Simulation summary

1. Ta substituting for Ti at the coincidence interface of C54 TiSi2(001) with Si-terminated 3C-SiC(111), one solute atom per 0.59 nm², matched at 3:7 surface cells, rotated by 10.7°, SiC strained by 1.6% and 1%, with a the shortest axis and c the longest: RPBE (remark: not checked against measurements; an idealized interface, with no sites tried inside the SiC) solute binding energy at the most stable site relative to a substitutional site in bulk TiSi2, negative if bound 0.14 eV
2. A-type lanthanum sesquioxide, Al–vacancy defect pair (Al_La–V_O), charge +1, spin 1/2, on the O site with 6 La at a mean 2.73 Å, about Cs symmetry, nucleus: Al with 4 O at 1.80 to 1.81 Å, part of the defect, 6.01 Å from the atom with the most spin: PBEsol on HSE06 geometries (remark: the isotropic part lacks core polarization) isotropic hyperfine parameter a for ²⁷Al -0.64 MHz, ²⁷Al dipolar hyperfine coupling b (A∥ = a_iso + 2b) 0.35 MHz
3. β-Si3N4(0001) terminated with 6.0 NH2 and 6.0 NH groups per nm², reaction Ta-N-H* + AlCl3 → Ta-N-AlCl2* + HCl (next cycle's ligand exchange; following N-H* + TaCl5 → N-TaCl4* + HCl and then N-TaCl4* + NH3 → N-TaCl3(NH2)* + HCl and then N-TaCl3(NH2)* + NH3 → N-TaCl2(NH2)2* + HCl and then N-TaCl2(NH2)2* + NH3 → N-TaCl(NH2)3* + HCl and then N-TaCl(NH2)3* + NH3 → N-Ta(NH2)4* + HCl; the grafted Ta is bonded to one NH of the surface), periodic cell with a 1.50 nm² cross section: r2SCAN+rVV10 (remark: not checked against measurements) reactant adsorption energy (negative if bound) -2.81 eV, E(separated products) − E(separated reactants) -0.74 eV, reaction energy from separated reactants to separated products at the most favorable site found -1.29 eV, reaction energy from isolated reactants to adsorbed products (before desorption) -2.63 eV, ΔE_des (gaseous product) 1.89 eV
4. amorphous oxide of Ga and Zn in the atomic ratio 1:1, O atom (neighbours Ga at 1.81 Å (which has 4 O), Zn at 1.87 Å (3 O), Zn at 1.93 Å (4 O); 3.08 Å from the defect) at an O vacancy (charge +2; the missing O was bonded to 3 Ga; nearest metals Ga at 1.8 Å, Ga at 2.2 Å, Ga at 2.5 Å, Zn at 2.9 Å and Zn at 3.8 Å), 1 eV line broadening, absolute energy scale set by the measured peak of ZnO: LAK with a full core hole on r2SCAN geometries (remark: such values missed their lab check; a learned potential made the glass; includes a lasting rearrangement of the glass) O K-edge XAS peak position (5th of 5 peaks) 547.2 eV
5. P21/c ZrO2, on a (011) polar-phase template at +3% epitaxial strain, each phase in its own minimum-energy orientation: LDA (remark: not checked against measurements) energy referenced to the polar Pca21 film -29.6 meV per formula unit
6. GeH4 adsorbed on bare rutile TiO2(110), coverage 0.87 per nm², intact: r2SCAN+rVV10 (remark: at best metastable, as a reacted form is lower in r2SCAN+rVV10) surface preparation energy (distortion to the adsorption geometry) 0.03 eV, deformation energy of the adsorbate 0.01 eV, interaction energy (E_int) of the distorted fragments, adsorbate and surface -0.52 eV, E_ads,nl (nonlocal dispersion part of the adsorption energy) -0.22 eV, adsorption ΔZPE 0.05 eV, ω_max of the adsorbate (harmonic) 2216 cm-1
7. HfO2:Y,Gd (antipolar Pbca, Y = 6.25% of cations, Gd = 6.25% of cations, compensating V_O = 3.12% of O sites), fully relaxed, single Hf28Y2Gd2O62 SQS: HSE06 on r2SCAN+rVV10 geometries (remark: not checked against measurements; 4f levels left out) calculated band gap (counting any defect levels) 5.69 eV
8. amorphous Al2O3 on amorphous InGaZnO4, O atom (bonded to 2 Ga at 1.89 to 1.97 Å and 1 Zn at 2.03 Å; 2.3 Å from the defect's centre; 2.3 Å into the amorphous InGaZnO4 from the interface) at N on O's site with added H (charge 0; 0.7 Å into the amorphous InGaZnO4 from the interface) in a stack: r2SCAN ΔSCF on HSE06 geometries (remark: atoms' shifts narrowly missed their lab check; one small model of the interface; includes a wider rearrangement of the stack) ΔEB(O 1s) referenced to the average line position inside the a-InGaZnO4 layer without the defect -0.52 eV